Simulation summary

Compound	Space group	Case	measured	Functional	Calculated widest gap near the Fermi level [eV]	Calculated gap between filled and empty levels [eV]
spinel magnesium orthogermanate	-	Cd(Mg) defect, 1 in 16	Mg2GeO4 (spinel, Fd-3m): optical gap = 5.1 eV (film, spectroscopic ellipsometry)	LDA	2.803	2.803
HfSn₄S₉Se	-	Se(S)× defect (site 3 of 9) in a sheet, 30-atom cell	-	HSE06	1.423	1.423
monoclinic Mg₇CdGe₄O₁₆	P2/m	far pair	-	PBE0+SOC	4.805	4.805
monoclinic Ba₆PtS₅ (barium platinum sulfide)	C2/m	P(S) defect (site 3 of 3), 1 in 15	-	r²SCAN	1.498	0.601